DFT results

With rev-vdW-DF2, we obtain for LuNi$_{2}$B$_{2}$C (lutetium nickel borocarbide) (I4/mmm, no. 139) a density of states within about 0.2 eV of the Fermi level of 0.489 states/eV per atom. Calculations on Hf2P (P-62m) (-3% biaxial strain in the (0001) plane) with MS2 (remark: doubtful) yield a density of states within about 0.2 eV of the Fermi level of 0.447 states/eV per atom. With PBE, we obtain for PdCo$_{3}$GeSi$_{3}$ (R3, no. 146) a density of states within about 0.2 eV of the Fermi level of 0.444 states/eV per atom. With LDA, we obtain for antiperovskite AlSc$_{3}$N a density of states within about 0.2 eV of the Fermi level of 0.435 states/eV per atom, a shear modulus (Hill average) of 96.14 GPa, a Young's modulus (Hill average) of 228.7 GPa, an elastic constant C11 of 259.5 GPa, an elastic constant C12 of 54.41 GPa and an elastic constant C44 of 92.11 GPa. As measured, AlSc3N (Pm-3m) has a Young's modulus of 249 GPa (cubic). With PBEsol, we obtain for Ru (ruthenium metal) (+0.75% biaxial strain in the (10-10) plane) a density of states within about 0.2 eV of the Fermi level of 0.807 states/eV per atom, a mean Fermi velocity of 6.495 10⁵ m/s, an energy relative to the unstrained cell of 3.316 meV/atom and a mean in-plane stress, positive in tension of 5.396 GPa. With r2SCAN, we obtain for ZrVW intermetallic (Imma, no. 74) a density of states within about 0.2 eV of the Fermi level of 1.177 states/eV per atom. Calculations on HfPtSe4 (C2/m) (+1.2% biaxial strain in the (100) plane) with LDA (remark: doubtful) yield a density of states within about 0.2 eV of the Fermi level of 0.166 states/eV per atom. Calculations on Nb (niobium metal) with PBEsol yield a density of states within about 0.2 eV of the Fermi level of 1.478 states/eV per atom and a mean Fermi velocity of 5.749 10⁵ m/s. Calculations on W$_{2}$MoGeSi$_{5}$ (Cm, no. 8) with LDA yield a density of states within about 0.2 eV of the Fermi level of 0.106 states/eV per atom. With optB88-vdW, we obtain for TiNbN$_{2}$ (titanium niobium nitride) (P4/mmm, no. 123) a density of states within about 0.2 eV of the Fermi level of 0.486 states/eV per atom, a mean Fermi velocity of 7.358 10⁵ m/s and an energy relative to the P-6m2 structure of -53.82 meV/atom. With PBEsol, we obtain for a sheet of LaZrBr2 (+2.4% biaxial strain in its plane) a density of states within about 0.2 eV of the Fermi level of 1.210 states/eV per atom. Calculations on Ta (tantalum metal) (Im$\bar{3}$m, no. 229) with LDA yield a density of states within about 0.2 eV of the Fermi level of 1.275 states/eV per atom and a mean Fermi velocity of 6.347 10⁵ m/s.